Computed values

Li₃SeH (Pm3̄m, #221), +0.5% biaxial strain in the (111) plane / HSE06 / calculated smallest direct gap: 5.035 eV / energy relative to the unstrained structure: 0.193 meV/atom / half-trace of the in-plane stress tensor (compression negative): 0.597 GPa
Pb3SeTe2 (P-3m1) / DD-r2SCANH / calculated smallest direct gap: 1.039 eV